Computed values

| formula | symmetry | case | theory | remark | result |
|---|---|---|---|---|---|
| V4MoIr5 | P4/mmm | - | hybrid DFT (HSE06) | - | D(E) averaged from about 0.2 eV below to about 0.2 eV above E_F 0.719 states/eV per atom |
| Ba2Ag3Se2S2 | I4/mmm | (100) surface plane, t_film = 7.1 Å | BEEF-vdW | doubtful | D(E) averaged from about 0.2 eV below to about 0.2 eV above E_F 0.275 states/eV per atom |
| Nb2Pd | Fmmm | (100) surface plane, t_film = 9.0 Å | hybrid DFT (HSE06) | - | D(E) averaged from about 0.2 eV below to about 0.2 eV above E_F 0.807 states/eV per atom |
| Ag5SnSe6 | C2/m | (010) surface plane, t_film = 11.6 Å | hybrid DFT (HSE06) | - | D(E) averaged from about 0.2 eV below to about 0.2 eV above E_F 0.409 states/eV per atom |
| YNiCuZn | R3m | (11-20) surface plane, t_film = 6.2 Å | hybrid DFT (HSE06) | - | D(E) averaged from about 0.2 eV below to about 0.2 eV above E_F 0.336 states/eV per atom |
| CsRh2As2 | I4/mmm | (101) surface plane, t_film = 7.7 Å | TM | - | D(E) averaged from about 0.2 eV below to about 0.2 eV above E_F 0.726 states/eV per atom |
| Mg3Ga | R-3m | (10-11) surface plane, t_film = 10.4 Å | r2SCAN+D3(BJ)-ATM+SOC | doubtful: the cells may differ in a second way, such as a distortion that only some of them made, so their differences needn't come from the stated change | D(E) averaged from about 0.2 eV below to about 0.2 eV above E_F 0.279 states/eV per atom |
| Mg3Pt7 | C2/m | (100) surface plane, t_film = 6.9 Å | TASK | - | D(E) averaged from about 0.2 eV below to about 0.2 eV above E_F 0.623 states/eV per atom |
| La3Ni4Ga2 | C2/m | (010) surface plane, t_film = 4.2 Å | DFT-PBEsol | - | D(E) averaged from about 0.2 eV below to about 0.2 eV above E_F 0.769 states/eV per atom |
| Co4NiAl5 | P4/mmm | (110) surface plane, t_film = 8.0 Å | DFT-PBEsol | - | D(E) averaged from about 0.2 eV below to about 0.2 eV above E_F 0.659 states/eV per atom |
| Mg2MnNi3 | P63/mmc | (10-10) surface plane, t_film = 8.4 Å | HISS | - | D(E) averaged from about 0.2 eV below to about 0.2 eV above E_F 0.266 states/eV per atom; spin polarisation of the electronic states near the Fermi level -21.36 %; largest single-site spin moment (m_max) 4.031 μ_B |
| CoAuIn | P3m1 | (11-20) surface plane, t_film = 8.9 Å | HSEsol | - | D(E) averaged from about 0.2 eV below to about 0.2 eV above E_F 0.289 states/eV per atom; spin polarisation of the electronic states near the Fermi level -0.61 %; largest single-site spin moment (m_max) 2.014 μ_B |